* EuGe2Ir (space group R-3m): WC magnetic moment 1.67 μB per atom
* AgNaCdSiS4 (space group I-4): AK13 average electron effective mass 0.44 m_e